r2SCAN meta-GGA run on CaRh6GeAs3 (space group P-6m2) finished: bulk modulus B_0 = 186 GPa
r2SCAN meta-GGA run on RhRu2 (space group #63) finished: bulk modulus B_0 = 320 GPa
r2SCAN meta-GGA run on IrTa11Si24 (space group #5) finished: bulk modulus B_0 = 197 GPa
r²SCAN+rVV10 run on Sn2CdTe3 (space group #164) finished: bulk modulus B_0 = 50 GPa